Simulation summary

Hf3PtCu2 (P4/mmm)
functional: SevenNet-l3i5 (machine-learned potential)
remark: without LO-TO splitting
ω_max(Γ): 146 cm-1